Calculated properties

r2SCAN meta-GGA run on O vacancy with added H near the Al2O3/As-terminated In0.5Ga0.5As(001) interface, 1.8 Å into the amorphous Al2O3 from interface 1, the upper As-terminated (001) face of In0.5Ga0.5As against Al2O3 (remark: one site in one model; shallow levels aren't counted) finished: stable charge state across the In0.5Ga0.5As band gap = 1 e